DFT results

Neutral zinc on the nickel site (site 1 of 2) in Ni6ZnSn [P-6m2, no. 187] (24-atom supercell) was studied in DFT (PBEsol), where its density of electronic states g(E) within roughly 0.4 eV on either side of the Fermi level equals 1.105 states/eV per atom and its largest local spin magnetic moment μ_spin equals 0.000 μ_B.

Within DFT-LDA, a chromium dopant on a vanadium site in VSnS2Se2 [P-3m1, no. 164] (1/4 substitution) is found to have a density of electronic states g(E) within roughly 0.4 eV on either side of the Fermi level of 0.413 states/eV per atom, a spin polarization near EF of 36.57 %, a net spin magnetisation per cell of 4.439 μ_B and a largest local spin magnetic moment μ_spin of 2.368 μ_B.